First-principles data

We ran LDA on Al3BN4 [P3m1] (remark: doubtful: it includes the strain energy of another functional's geometry) and found that its formation energy is -1.67 eV/atom.

When Ge2O5Sc2 [P-3m1] is calculated with rev-vdW-DF2, the formation energy is -2.34 eV/atom.

When Pb6S5Te [P3m1] is calculated with PBE (remark: doubtful: it includes the strain energy of another functional's geometry), the formation energy is -0.42 eV/atom.

We ran PW91 on RuS6Sr2Ti [I4/m] and found that its formation energy is -1.36 eV/atom.